Within HISS, La2YIrO7 (Ama2) (remark: doubtful: it includes the strain energy of another functional's geometry) is found to have a formation energy referenced to the Cmcm phases of La₃IrO₇ and Y₃IrO₇ of -5.690 meV atom⁻¹.